With ωB97M-V//ωB97X-D3(BJ), we obtain for electron-impact dissociative ionization of gaseous AlCl2(hmds) to neutral AlCl2 and a rearranged hmds⁺ cation, with 2 electrons leaving (hmds: bis(trimethylsilyl)amido) (remark: not checked against measurements) a 0 K thermochemical threshold energy of 10.51 eV. Calculations on the gas-phase dissociative electron attachment e⁻ + SePhCl → SePh⁻ + Cl with CCSD(T)//ωB97X-D3(BJ) (remark: not checked against measurements) yield a 0 K thermochemical threshold energy of 0.21 eV. With ωB97M-V//ωB97X-D3(BJ), we obtain for the gas-phase ion-pair formation e⁻ + Pd(NH2)(acac) → Pd(acac)⁺ + NH2⁻ + e⁻ (acac: acetylacetonato) (remark: not checked against measurements) a 0 K thermochemical threshold energy of 9.05 eV. With CCSD(T)//ωB97X-D3(BJ), we obtain for ion-pair production in the gas phase (e + SiCl3(OAc) → SiCl3⁺ + OAc⁻ + e) (remark: not checked against measurements) a 0 K thermochemical threshold energy of 9.68 eV. With ωB97M-V//ωB97X-D3(BJ), we obtain for the gas-phase dissociative ionization e⁻ + Nb(SiMe3)Cl4 → Nb(SiMe3)Cl3 + Cl⁺ + 2 e⁻ (remark: not checked against measurements) a 0 K thermochemical threshold energy of 16.27 eV. Calculations on Cl atom loss on electron ionization of gaseous WCl5(SH) leaving a rearranged WCl4(SH)⁺ cation and 2 free electrons with CCSD(T)//ωB97X-D3(BJ) (remark: not checked against measurements; some of this molecule's thresholds have a large triples correction) yield a 0 K thermochemical threshold energy of 9.73 eV. Calculations on the gas-phase dissociative ionization e⁻ + Mo(NtBu)F → MoF + NtBu⁺ (rearranged) + 2 e⁻ with CCSD(T)//ωB97X-D3(BJ) (remark: not checked against measurements; some of this molecule's thresholds have a large triples correction) yield a 0 K thermochemical threshold energy of 11.30 eV. With r2SCAN-D4//ωB97X-D3(BJ), we obtain for the gas-phase dissociative ionization e⁻ + Hf(NMe2)4 → Hf(NMe2)3 + NMe2⁺ (rearranged) + 2 e⁻ (remark: not checked against measurements) a 0 K thermochemical threshold energy of 9.83 eV. With PBE0-D3(BJ)//ωB97X-D3(BJ), we obtain for the gas-phase dissociative ionization e⁻ + V(NtBu)I3 → V(NtBu)I2 + I⁺ + 2 e⁻ (remark: not checked against measurements; the double hybrid and the other functionals disagree; includes a large, rough spin-orbit shift) a 0 K thermochemical threshold energy of 12.53 eV. Calculations on the gas-phase ion-pair formation e⁻ + Si(nBu)F3 → SiF3⁻ + nBu⁺ (rearranged) + e⁻ with CCSD(T)//ωB97X-D3(BJ) (remark: not checked against measurements) yield a 0 K thermochemical threshold energy of 8.99 eV. With PBE0-D3(BJ)//ωB97X-D3(BJ), we obtain for the gas-phase dissociative ionization e⁻ + Cu(OH)(iPr-amd) → Cu(OH)⁺ + iPr-amd + 2 e⁻ (iPr-amd: N,N'-diisopropylacetamidinato) (remark: not checked against measurements) a 0 K thermochemical threshold energy of 12.03 eV. Calculations on the gas-phase ion-pair formation e⁻ + Mo(C2H4)(CO)3 → Mo(C2H4)(CO)2⁻ + CO⁺ + e⁻ with CCSD(T)//ωB97X-D3(BJ) (remark: not checked against measurements) yield a 0 K thermochemical threshold energy of 14.73 eV. With B2GP-PLYP-D3(BJ)//ωB97X-D3(BJ), we obtain for the gas-phase dissociative ionization e⁻ + Nb(O)H(OiPr)2 → NbH(OiPr)2 + O⁺ + 2 e⁻ (remark: not checked against measurements) a 0 K thermochemical threshold energy of 21.49 eV. With B2GP-PLYP-D3(BJ)//ωB97X-D3(BJ), we obtain for the gas-phase ion-pair formation e⁻ + Co(vtms)(CO)2(NO) → Co(vtms)(CO)(NO)⁻ + CO⁺ + e⁻ (vtms: vinyltrimethylsilane) (remark: not checked against measurements; the double hybrid and the other functionals disagree) a 0 K thermochemical threshold energy of 14.94 eV. With PBE0-D3(BJ)//ωB97X-D3(BJ), we obtain for the gas-phase dissociative ionization e⁻ + Ti(NMe2)(OH)2 → Ti(OH)2 + NMe2⁺ (rearranged) + 2 e⁻ (remark: not checked against measurements) a 0 K thermochemical threshold energy of 9.32 eV. Calculations on the gas-phase ion-pair formation e⁻ + CrO2H(NMe2) → CrO2(NMe2)⁺ + H⁻ + e⁻ with ωB97M-V//ωB97X-D3(BJ) (remark: not checked against measurements; unsure, as CCSD(T) disagrees; the double hybrid and the other functionals disagree; spin-contaminated) yield a 0 K thermochemical threshold energy of 10.30 eV. Calculations on the gas-phase dissociative electron attachment e⁻ + LaCl2(NEt2) → LaCl2⁻ + NEt2 with PBE0-D3(BJ)//ωB97X-D3(BJ) (remark: not checked against measurements) yield a 0 K thermochemical threshold energy of 2.48 eV. With ωB97M-V//ωB97X-D3(BJ), we obtain for the gas-phase dissociative electron attachment e⁻ + PMe2(NEtMe) → PMe2 + NEtMe⁻ (remark: not checked against measurements) a 0 K thermochemical threshold energy of 2.40 eV. With r2SCAN-D4//ωB97X-D3(BJ), we obtain for the gas-phase dissociative ionization e⁻ + TeMe(NEt2) → Te(NEt2)⁺ + CH3 + 2 e⁻ (remark: not checked against measurements; a ground state's spin is unsure) a 0 K thermochemical threshold energy of 9.01 eV. With r2SCAN-D4//ωB97X-D3(BJ), we obtain for the gas-phase dissociative electron attachment e⁻ + PtCl2(PMe3) → PtCl2⁻ + PMe3 (remark: not checked against measurements) a 0 K thermochemical threshold energy of -0.28 eV. With PBE0-D3(BJ)//ωB97X-D3(BJ), we obtain for electron-impact dissociative ionization of gaseous GeF(hmds) to neutral GeF and a rearranged hmds⁺ cation, with 2 electrons leaving (hmds: bis(trimethylsilyl)amido) (remark: not checked against measurements) a 0 K thermochemical threshold energy of 9.56 eV. Calculations on the gas-phase dissociative ionization e⁻ + Mo(CO)(PMe3) → Mo(PMe3)⁺ + CO + 2 e⁻ with CCSD(T)//ωB97X-D3(BJ) (remark: not checked against measurements; some of this molecule's thresholds have a large triples correction) yield a 0 K thermochemical threshold energy of 6.59 eV. Calculations on the gas-phase dissociative ionization e⁻ + NbF5(SMe2) → NbF5 + Me2S⁺ + 2 e⁻ with ωB97M-V//ωB97X-D3(BJ) (remark: not checked against measurements) yield a 0 K thermochemical threshold energy of 9.46 eV. With r2SCAN-D4//ωB97X-D3(BJ), we obtain for the gas-phase dissociative electron attachment e⁻ + W(CO)4(NCMe) → W(CO)3(NCMe)⁻ (rearranged) + CO (NCMe: acetonitrile) (remark: not checked against measurements) a 0 K thermochemical threshold energy of -0.17 eV.